Computed values

a-InGaZnO (In:Ga:Zn = 1:1:2), Ga atom (with a share of the trapped electrons; neighbours O at 1.86, 1.87 and 1.95 Å; nearest metal In at 2.58 Å; 2.98 Å from the defect) at interstitial H (charge -1; as a hydroxyl; nearest metals Zn at 2.5 Å, Ga at 2.5 Å, Zn at 2.6 Å, Ga at 2.7 Å and Zn at 2.8 Å) / r²SCAN ΔSCF (remark: not checked against measurements; a learned potential made the glass; metals trap two of the electrons, and in HSE06 such forms are almost never as stable as charge +1; includes a lasting rearrangement of the glass; without the cell's charged background, about 0.2 eV higher per unit of positive charge) / Ga 2p binding energy relative to the average for gallium in the defect-free film: -0.50 eV